Simulation summary

## m-HfO2, Si–C defect pair (Si_Hf–C_O), defect charge +2, O site with CN = 3, C1 point symmetry
PBEsol at r2SCAN's lattice results
mean distance from C to 2 O neighbours (for the defect's C): 1.445 Å
mean distance from Si to 2 O neighbours (for the defect's Si): 1.761 Å